Compound	Space group	Functional	Result
orthorhombic Y2Pd3Ga4	Cmce	DFT (r2SCAN)	interband ε2 (0.5 eV) 93; interband ε2 (0.75 eV) 81; interband ε2 (1 eV) 49; interband ε2 (1.25 eV) 31; interband ε2 (1.5 eV) 22; interband ε2 (2 eV) 13
monoclinic Na2YSbTe4	P2/m	r2SCAN+rVV10	electrons per atom (filled shells, Y 4d) 1.8; electrons per atom (filled shells, Sb 5s) 2.0; band centre from the valence band top (filled shells, Sb 5s) -8.46 eV; electrons per atom (filled shells, Sb 5p) 2.6; electrons per atom (filled shells, Te 5s) 1.8; band centre from the valence band top (filled shells, Te 5s) -10.55 eV
auerbakhite (Tl2MnAs2S5)	-	DFT (r2SCAN)	nearest neighbours (As–S) 2.22 Å; nearest neighbours (Mn–S) 2.56 Å; nearest neighbours (Tl–S) 2.96 Å
orthorhombic Y4Cu3Au	Pmm2	DFT (r2SCAN)	shear modulus 16.0 GPa; Young's modulus 44.8 GPa; Poisson ratio 0.40; density 6.95 g/cm³; hydrostatic bulk modulus 74.6 GPa; universal anisotropy index 4.6